spin-polarised G0W0 from r²SCAN predicts that orthorhombic CrSBr in Pmmn (start: r²SCAN) has a lowest empty d level relative to the conduction band minimum (G0W0 on top of r²SCAN) of 0.00 eV.